DFT results

According to DFT (r2SCAN), NaPd2Te3 (space group P-3m1) has a formation enthalpy of -0.54 eV atom⁻¹.
At the DFT (PBE) level, Th3P4-type U3As4 shows a V/N of 21.9 Å³/atom.
According to hybrid DFT (HSE06), tetragonal MgInGaTe4 (space group I-4, no. 82) has a computed min. direct gap of 2.27 eV.
At the DFT (PBE) level, Sc3CoC4 (space group Immm) shows a formation enthalpy of -0.46 eV atom⁻¹.
At the rev-vdW-DF2 level, Ra2Cu3O4Br2 (space group I4/mmm) (remark: the magnetic order is undecided) shows a net magnetic moment μ of 0.06 μB per atom.
At the r2SCAN+D4 level, As4S7 (space group P21) shows a V/N of 29.7 Å³/atom.
At the r2SCAN+rVV10 level, monoclinic Cu(OH)F (space group Pc, no. 7) shows a net magnetic moment μ of 0.00 μB per atom.
At the r2SCAN+rVV10 level, monoclinic Rb6C36ClF5 (space group Pm, no. 6) shows a formation enthalpy of -0.68 eV atom⁻¹.
According to DFT (PBE), monoclinic CaLa2SnO6 (space group P2_1/c, no. 14) has a formation enthalpy of -2.83 eV atom⁻¹.
According to DFT (PBE), hexagonal EuNiPt (space group P6_3/mmc, no. 194) has a net magnetic moment μ of 2.27 μB per atom.
At the DFT (PBE) level, monoclinic Ca2Ti2Ni3Si3 (space group Pm, no. 6) shows a net magnetic moment μ of 0.00 μB per atom.
At the PBEsol+DMFT at 600 K with a fixed double counting level, tetragonal AcMnGe (space group P4/nmm, no. 129) (double counting: fixed, kelvin: 600) shows a relative DMFT spectral weight of the magnetic ions at the poorer gap edge (taken as 0 for no gap or a gap set by a wide band) of 0.0 %.